{"formula": "amorphous In-Ga-Zn oxide (In:Ga:Zn = 3:2:1)", "case": "O atom (bonded to 1 In and 2 Ga; 3.92 Å from the defect) at an O vacancy holding two H (charge +2; as one H on metal and a hydroxyl; the missing O was bonded to 1 In, 1 Ga and 1 Zn; nearest metals Zn at 1.9 Å, Ga at 1.9 Å, In at 2.3 Å, Ga at 3.3 Å and In at 3.7 Å)", "xc": "LAK on r2SCAN geometries", "remark": "such values missed their lab check; a learned potential made the glass", "electric quadrupole coupling constant C_Q of the O-17 nucleus [MHz]": 4.51}
{"formula": "gaseous W(O)Et4", "case": "name: tetraethyloxotungsten", "xc": "G0W0@ωB97X-D3(BJ)//ωB97X-D3(BJ)", "remark": "not checked against measurements", "ionisation energy of occupied level 7, counted from the highest, degenerate levels grouped [eV]": 12.2, "ionisation energy of occupied level 8, counted from the highest, degenerate levels grouped [eV]": 12.3, "ionisation energy of occupied level 9, counted from the highest, degenerate levels grouped [eV]": 12.4, "ionisation energy of occupied level 10, counted from the highest, degenerate levels grouped [eV]": 12.6, "ionisation energy of occupied level 11, counted from the highest, degenerate levels grouped [eV]": 12.7, "ionisation energy of occupied level 12, counted from the highest, degenerate levels grouped [eV]": 13.0}
{"formula": "amorphous Ga-Zn mixed oxide with a molar Ga-to-Zn ratio of 5:1", "case": "O atom (bonded to 3 Ga; 2.99 Å from the defect) at an O vacancy holding one H (charge +1; as H on metal; the missing O was bonded to 3 Ga and 1 Zn; nearest metals Ga at 1.7 Å, Ga at 2.1 Å, Ga at 2.3 Å, Zn at 2.8 Å and Ga at 3.5 Å)", "xc": "LAK on r2SCAN geometries", "remark": "such values missed their lab check; a learned potential made the glass", "electric quadrupole coupling constant C_Q of the O-17 nucleus [MHz]": 3.65}
{"formula": "β-Ga2O3 (C2/m) with Ta on 2.5% of the Ga sites (9.5×10²⁰ cm⁻³)", "case": "periodic array of neutral dopants, site beside 6 O, at the undoped r2SCAN lattice, site symmetry m, no spin-orbit coupling", "xc": "TASK on r2SCAN geometries", "remark": "the same calculation in HSE06 missed its lab check", "theoretical bandgap shift of the undoped host with the same number of added electrons and a uniform compensating background [eV]": -0.034, "optical gap widening in a charged cell of the undoped host with as many extra electrons and a uniform positive background [eV]": 0.953, "m*e,opt of the undoped host at matched carrier density with jellium compensation [m_e]": 0.437, "unscreened plasma energy Ep of the undoped host with an equal conduction-electron density on a uniform positive background [eV]": 1.73}
{"formula": "C on O's site with added H near the interface of amorphous HfO2 on amorphous InGaZnO4", "case": "0.9 Å into the amorphous InGaZnO4 from interface 1", "xc": "HISS", "remark": "one site in one model; a metastable level in HSE06; the glass itself may hold the carrier; includes a wider rearrangement of the stack; an unsure charge correction; the same calculation in HSE06 missed its lab check", "Et − Ev (+4/+3), a-InGaZnO4 [eV]": 2.66}
{"formula": "CH3C(CH2)NH2* on Co/Si-terminated CoSi2(110)", "xc": "optB88-vdW//rev-vdW-DF2", "remark": "the same calculation in rev-vdW-DF2 missed its lab check on binding energies", "ΔG_ads (harmonic approximation, 200 °C, 10 Pa) [eV]": -0.28, "ΔG_ads (harmonic approximation, 300 °C, 10 Pa) [eV]": 0.02, "ΔG_ads (harmonic approximation, 400 °C, 10 Pa) [eV]": 0.32}
{"formula": "the gas-phase protolysis Sc(Me-amd)Cp2 + HCl → ScCp2Cl + HMe-amd", "case": "HMe-amd: N,N'-dimethylacetamidine, Me-amd: N,N'-dimethylacetamidinate", "xc": "transition-state theory with Eckart tunneling on ωB97M-V//ωB97X-D3(BJ)", "remark": "this method missed its lab check on rates; overstated, as the saddle lies below the reactants", "log10 of the per-collision reaction probability at 100 °C in the high-pressure limit": -4.3, "log10 of the per-collision reaction probability at 200 °C in the high-pressure limit": -4.6, "log10 of the per-collision reaction probability at 300 °C in the high-pressure limit": -4.8, "log10 of the per-collision reaction probability at 400 °C in the high-pressure limit": -4.9}
{"formula": "single tantalum adatom at the B-type step edge, with its triangular microfacet, on osmium (0001)", "xc": "r2SCAN+rVV10", "remark": "this method missed its lab check on metal adatoms", "E_ads(step foot) relative to the gas-phase atom (negative = exothermic) [eV]": -8.836}